Simulation summary

orthorhombic La2IrAgGe4 (#38) | r²SCAN | E_form: -0.72 eV/atom
C13H9N4S3 (P-1) | r2SCAN+rVV10 | ⟨q_Bader⟩(C): 0.25 e | ⟨q_Bader⟩(H): 0.07 e | ⟨q_Bader⟩(N): -1.32 e | ⟨q_Bader⟩(S): 0.49 e
Ba3Mg2Bi4 (C2/m) | r2SCAN+rVV10 | VB1–VB2 splitting in the spin channel of the VBM: 0.02 eV
monoclinic Pt3Ag5 (#12) | r²SCAN | Fermi-level density of states: 0.56 per eV per atom
tetragonal AgInBi2 (#123) | r2SCAN+rVV10 | mean atomic volume: 26.5 Å^3/atom
rhombohedral Sm(HCO2)3 (#160) | r²SCAN | Sm 5d orbital occupancy per atom: 1.1 | mean energy of the filled samarium 5d states measured from the valence band edge: -3.80 eV | H 1s orbital occupancy per atom: 0.8 | mean energy of the filled hydrogen 1s states measured from the valence band edge: -5.50 eV | C 2p orbital occupancy per atom: 2.0 | mean energy of the filled carbon 2p states measured from the valence band edge: -5.79 eV
monoclinic PbPuBr6 (#12) | r2SCAN+rVV10 | E_form: -1.35 eV/atom
monoclinic C14H14Cl2Zr (#15) | r2SCAN+rVV10 | splitting of the top two valence bands: 0.00 eV
orthorhombic HoCoGa (#62) | r²SCAN | largest sphere-integrated spin magnetic moment (4f moments omitted): 1.40 μ_B | splitting between spin-up and spin-down bands averaged over the top 1 eV of filled states: 0.044 eV | average spin splitting in the lowest 1 eV of unoccupied states: 0.063 eV | maximum current spin polarization: 17 % | total energy of the lowest non-AM ordering minus that of the lowest AM ordering: 19 meV per magnetic atom
tetragonal Hf2AlBi3 (#115) | r²SCAN | absorptive part ε2 of the interband dielectric function averaged from 800 to 2500 nm: 23
cubic K4Br3Cl (#221) | r2SCAN+rVV10 shifted to the HSE06 gap | photon energy hν at the 10 per micron onset of direct absorption: 6.60 eV | α_direct at λ = 589 nm: 0.00 per μm | maximum theoretical PV efficiency for a 0.5-micrometer-thick absorber (direct absorption only): 0.0 %
tetragonal BaMg2ZnIn (#107) | r²SCAN | E_form: -0.28 eV/atom
tetragonal MnNiPdAu (#119) | r²SCAN | logarithmic volume derivative of the magnetic moment: 0.53 | B: 157 GPa
rhombohedral LiIn2PaS6 (#146) | r2SCAN shifted to the HSE06 gap | long-wavelength refractive index: 2.66 | ε∞: 7.09 | refractive index n (λ = 589 nm): 2.95 | Δn (long-wavelength limit): 0.034 | birefringence value (Δn) at λ = 589 nm: 0.058 | photon energy hν at the 1 per micron onset of direct absorption: 2.68 eV
RbLi2PuCl6 (R-3) | r2SCAN+U | magnetic moment: 0.50 Bohr magnetons per atom
monoclinic Tl3ScNp2Te6 (#12) | HSE | calculated minimum vertical gap between the valence and conduction bands: 1.18 eV
rhombohedral Zr3O (#167) | r²SCAN | average QTAIM atomic volume of Zr: 20.6 Å^3 | average QTAIM atomic volume of O: 10.2 Å^3
monoclinic Cs3UPu2Se6 (#12) | r2SCAN+rVV10 | mean atomic volume: 33.8 Å^3/atom
orthorhombic Sr6MgAl2 (#71) | r²SCAN | G: 12.7 GPa | modulus of elasticity: 31.3 GPa | Poisson's ratio σ: 0.23 | crystal density: 2.69 g/cc | B: 19.3 GPa | elastic anisotropy (universal index): 0.13
tetragonal CrNi12Ge3 (#123) | r²SCAN | intraband plasma frequency: 1.88 eV | Fermi-surface rms average of vF: 1.54 ×10⁵ m/s | ρλ: 24.6 ×10⁻¹⁶ Ω m² | minimum plasma energy ħω_p: 1.43 eV | largest principal value of ωp: 2.07 eV | ρ × λ (best axis): 20.7 ×10⁻¹⁶ Ω m²
PdSe6Cl2 (P21/c) | r2SCAN+rVV10 | effective mass of electrons: 1.20 m_e
KNi2S3 (R-3m) | r²SCAN | mean atomic volume: 20.2 Å^3/atom
tetragonal Hf3Ru2Zn (#123) | r²SCAN | Hf 5d orbital occupancy per atom: 3.1 | Hf 5d-band center vs. EF (occupied states): -2.77 eV | Ru 4d orbital occupancy per atom: 7.3 | Ru 4d-band center vs. EF (occupied states): -2.98 eV | Zn 3d orbital occupancy per atom: 9.9 | Zn 3d-band center vs. EF (occupied states): -7.55 eV
rhombohedral NiCu6 (#166) | r²SCAN | average QTAIM atomic volume of Ni: 11.5 Å^3 | average QTAIM atomic volume of Cu: 11.3 Å^3
tetragonal La5Ru2Sb (#140) | r²SCAN | ρλ product along the least favorable axis: 29.6 ×10⁻¹⁶ Ω m²
tetragonal Y3Co2Ga (#123) | r²SCAN | Y 4d orbital occupancy per atom: 2.2 | Y 4d-band center vs. EF (occupied states): -1.78 eV | Co 3d orbital occupancy per atom: 7.8 | Co 3d-band center vs. EF (occupied states): -1.79 eV | Ga 4s orbital occupancy per atom: 1.2 | Ga 4s-band center vs. EF (occupied states): -6.25 eV
C4H8MgN2O8S (P-1) | r2SCAN+rVV10 | hole effective mass mh* at 7° to the [110] axis: 5.0 m_e | hole effective mass mh* at 8° to the [1−10] axis: 18 m_e
orthorhombic NbCuZnAl (#47) | r²SCAN | Vzz at the Al nucleus: 3.34 ×10²¹ V/m² | asymmetry parameter of the electric field gradient at Al: 0.13 | modulus of the aluminum nuclear quadrupole coupling e²Qq/h: 11.8 MHz | highest ν_NQR(Al): 3.54 MHz
CaMg9Ni3 (C2/m) | r²SCAN | bare intraband plasma frequency ħω_p: 4.46 eV | minimum unscreened plasma energy over polarizations: 4.00 eV | energy of the lowest plasmon mode: 11.44 eV | LSPR quality factor −ε′/ε″ (λ = 633 nm): 0.51 | fraction of incident sunlight absorbed by an opaque specimen: 28 % | visible light transmittance of a 10 nm film: 21 %
monoclinic Pd3Sn4 (#12) | r²SCAN | Pd–Sn nearest-neighbor distance: 2.66 Å
MgAl2Ge2 (P-3m1) | r²SCAN | intraband plasma frequency: 1.23 eV | Fermi-surface rms average of vF: 3.53 ×10⁵ m/s | ρλ: 125 ×10⁻¹⁶ Ω m² | minimum plasma energy ħω_p: 1.15 eV | largest principal value of ωp: 1.38 eV | ρ × λ (best axis): 97.8 ×10⁻¹⁶ Ω m²
monoclinic Ti3NiPd3As4 (#6) | r²SCAN | Vzz at the Ni nucleus: 0.73 ×10²¹ V/m² | asymmetry parameter of the electric field gradient at Ni: 0.16 | modulus of the nickel nuclear quadrupole coupling e²Qq/h: 2.87 MHz | highest ν_NQR(Ni): 1.44 MHz